r2SCAN+rVV10 gives the reaction Hf(NMe2)4 → C8H23HfN4* + H* (by C-H scission; Hf(NMe2)4 = tetrakis(dimethylamido)hafnium) at a full inhibitor layer of (dimethylamino)dimethyl(octyl)silane (bound by SiMe2(nOct)(NMe2) → SiC11H26N* + CH3*; 1.3 per nm²), less one molecule per cell, on bare W(110) (1.48 nm² cell) a length of the reacting C–H bond in the transition-state structure of 1.54 Å, a length of the reacting H–W bond in the transition-state structure of 2.16 Å and a length of the reacting C–W bond in the transition-state structure of 2.52 Å.
r2SCAN+rVV10 gives the reaction HfCp2Me2 → C12H15Hf* + H* (by C-H scission; HfCp2Me2 = bis(cyclopentadienyl)dimethylhafnium) at a full inhibitor layer of trimethoxy(propyl)silane (bound by Si(nPr)(OMe)3 → SiC6H15O3* + ½ H2; 1.9 per nm²), less one molecule per cell, on bare ruthenium(0001) (1.57 nm² cell) a length of the reacting C–H bond in the transition-state structure of 1.46 Å, a length of the reacting H–Ru bond in the transition-state structure of 1.68 Å and a length of the reacting C–Ru bond in the transition-state structure of 2.08 Å.
r2SCAN+rVV10 gives the reaction Ru(EtCp)2 → C14H17Ru* + H* (by C-H scission, on the surface's metal atoms; Ru(EtCp)2 = bis(ethylcyclopentadienyl)ruthenium) at a full inhibitor layer of aniline (bound by aniline + OH* → C6H6N* + H2O; 3.8 per nm²), less one molecule per cell, on disordered RuO2 layer on Ru(0001), with 3.8 OH per nm² (a model of ruthenium's native oxide) (1.57 nm² cell) (remark: its electronic state is in doubt; one patch of a glass that a learned potential made; other bonds change too; the inhibitors move aside, over an unknown barrier) a length of the reacting C–H bond in the transition-state structure of 1.29 Å, a length of the reacting H–Ru bond in the transition-state structure of 2.46 Å and a length of the reacting C–Ru bond in the transition-state structure of 2.19 Å.
r2SCAN+rVV10 gives the reaction Mo(cht)(CO)3 → C10H7MoO3* + H* (by C-H scission, on the surface's metal atoms; Mo(cht)(CO)3 = tricarbonyl(cycloheptatriene)molybdenum) at a full inhibitor layer of ethanol (bound by EtOH → C2H5O* + ½ H2; 6.7 per nm²), less one molecule per cell, on bare TiN(100) (1.78 nm² cell) a length of the reacting C–H bond in the transition-state structure of 1.92 Å, a length of the reacting H–Ti bond in the transition-state structure of 1.91 Å and a length of the reacting C–Ti bond in the transition-state structure of 3.65 Å.
r2SCAN+rVV10 predicts that the reaction Hf(NMe2)4 → C8H23HfN4* + H* (by C-H scission; Hf(NMe2)4 = tetrakis(dimethylamido)hafnium) at a full inhibitor layer of aniline (bound by aniline → C6H6N* + ½ H2; 3.0 per nm²) on bare rhodium(111) (0.99 nm² cell) (remark: r2SCAN+rVV10's magnetism here may be an artefact) has a length of the reacting C–H bond in the transition-state structure of 2.05 Å, a length of the reacting H–Rh bond in the transition-state structure of 1.63 Å and a length of the reacting C–Rh bond in the transition-state structure of 3.61 Å.
r2SCAN+rVV10 gives the reaction Ru(EtCp)(NC4H4) → C11H12NRu* + H* (by C-H scission; Ru(EtCp)(NC4H4) = (ethylcyclopentadienyl)(pyrrolyl)ruthenium) at a full inhibitor layer of aniline (bound by aniline → C6H6N* + ½ H2; 5.4 per nm²), less one molecule per cell, on bare Cu(111) (1.48 nm² cell) a length of the reacting C–H bond in the transition-state structure of 1.66 Å, a length of the reacting H–Cu bond in the transition-state structure of 2.24 Å and a length of the reacting C–Cu bond in the transition-state structure of 2.88 Å.